Computed values

| Crystal | Symmetry | System | Theory | Result |
|---|---|---|---|---|
| Ti2RuSi2 | P4/mbm | - | DFT (r2SCAN) | cell parameter a 6.157 Å; c lattice constant 3.835 Å; calculated density 5.780 g/cm³; average nearest-neighbor distance ⟨dNN⟩ 2.454 Å; shortest center-to-vertex distance in the Ti coordination polyhedron 2.559 Å; first-shell Ti bond distance (max.) 3.237 Å |
| Ga6Al2Se5S3 | P3m1 | +3% biaxial strain in the (0001) plane | HSE06+D3 | cell parameter a 3.798 Å; c lattice constant 31.98 Å; calculated density 4.005 g/cm³; average nearest-neighbor distance ⟨dNN⟩ 2.433 Å; shortest center-to-vertex distance in the Ga coordination polyhedron 2.401 Å; first-shell Ga bond distance (max.) 2.502 Å |